Calculated properties

formula  symmetry  case  method  result
NiRhNb(010) slab  Amm2  3.6 Å thick  hybrid DFT (HSE06)  average DOS within approximately ±0.2 eV of the Fermi level 0.458 states/eV per atom
CoTa  P6₃/mmc  neutral cobalt-on-tantalum antisite (16-fold site), 36-atom simulation cell  r2SCAN+rVV10  average DOS within approximately ±0.4 eV of the Fermi level 1.066 states/eV per atom
PbZrF6  Cmme  (110) surface, 9.3 Å film  DFT (r2SCAN)  surface energy 0.4 J m-2
Pt₃NbTi₂(001) slab  Imma  17.7 Å thick  DFT (PBEsol)  vacuum work function 4.4 eV
Sc7AlN8  Pmmm  -  hybrid DFT (HSE06)  calculated largest energy gap near the Fermi level 1.085 eV; calculated E_gap (HOMO-LUMO) 1.085 eV
HfSc₃O₆  P2₁/m  -  hybrid DFT (HSE06)  volume 11 Å^3/atom
Sc₈Se₆TeS₅  P2/m  -  HSE03  calculated E_gap 1.7 eV
CoTa₂Ti₂  I4/mmm  neutral tantalum-on-cobalt antisite, 25-atom simulation cell  hybrid DFT (HSE06)  average DOS within approximately ±0.4 eV of the Fermi level 0.834 states/eV per atom; spin polarization P close to the Fermi level -9.02 %; largest single-site spin moment (m_max) 1.602 Bohr magnetons